Computed values

[DFT (PBEsol)] AuAlAsBr (space group Cc): shortest distance between two atoms = 2.434 Å
[LAK] MoN (space group P63/mmc), neutral O interstitial, 32-atom cell: density of states within about 0.4 eV of the Fermi level = 0.385 states/eV per atom